Simulation summary

Within PET-MAD-S 1.6 (machine-learned potential), tetragonal Au₂GeHgTe₄ (space group I4̄2m, tetragonal) (+0.5% uniaxial strain along [100]) is found to have a strain energy per atom of 0.050 meV atom⁻¹ and a uniaxial tensile stress (negative in compression) of 0.109 GPa.